intermediate complex in the gas-phase insertion reaction of RhCl(CO)₂ with SiF₂ forming Rh(SiClF₂)(CO)₂, spin multiplicity 1, containing both the breaking and the forming bonds / r2SCAN-D4//ωB97X-D3(BJ) (remark: not checked against measurements) / enthalpy at 298 K relative to the separated reactants: -223.7 kJ/mol